First-principles data

BEEF-vdW predicts that aluminum replacing germanium (Al_Ge) in VMo4GeSi2 (C2/c) (1 in 4) (remark: doubtful: it includes the strain energy of another functional's geometry) has a substitution energy of -0.46 eV.
r²SCAN+rVV10+SOC predicts that Al substituting for Sn in Sn2Ge3Si3 (Amm2) (1 in 8) has a substitution energy of 0.13 eV.
DFT-PBEsol predicts that scandium replacing calcium (ScCa) (site 3 of 3) in Ca5Ga2N4 (P21/c) (1 in 20) (remark: doubtful) has a substitution energy of -1.48 eV.
BEEF-vdW predicts that Sn substituting for In in InSiTe3 (P-31m) (1 in 6) has a substitution energy of 0.32 eV.